First-principles data

compound & system & method & remark & rate of change of the diffusion barrier with equibiaxial tensile strain in the (001) plane [meV/%] & strain coefficient of the migration energy under uniaxial tension along [100] [meV/%] \\
\hline
ferroelectric orthorhombic hafnia & iron interstitial migration, path: the lowest for long-range travel along one line, charge +3 & DFT (r2SCAN) & a change of spin could lower the barrier; a rival form or path lies close; the supercell may bias an open shell's anisotropy; not checked against measurements & 86 & 69 \\